| Crystal | Case | Method | Remark | Result |
|---|---|---|---|---|
| 5-layer stack of WS2 in AbA BcB CaC BcB CaC stacking | stacking listed bottom to top, anions in uppercase | optB86b-vdW | not checked against measurements | lattice parameter fixed to that of the isolated monolayer 3.168 Å; interlayer E_bind (per interface) 25.10 meV/Å²; electrostatic potential difference (vacuum above minus vacuum below) -115.0 mV; out-of-plane 2D polarisation (positive upwards) -1.018 pC/m |
| 5-layer stack of BN in Ab Ba Ac Ca Ac stacking | stacking listed bottom to top, anions in uppercase | DFT (LDA) | not checked against measurements | lattice parameter fixed to that of the isolated monolayer 2.489 Å; electrostatic potential difference (vacuum above minus vacuum below) 150.5 mV; out-of-plane 2D polarisation (positive upwards) 1.333 pC/m |
| 4L-WSe2 (AbA CaC AcA CbC) | stacking listed bottom to top, anions in uppercase | optB86b-vdW | not checked against measurements | lattice parameter fixed to that of the isolated monolayer 3.297 Å; interlayer E_bind (per interface) 24.99 meV/Å²; electrostatic potential difference (vacuum above minus vacuum below) 0.0 mV; out-of-plane 2D polarisation (positive upwards) 0.000 pC/m |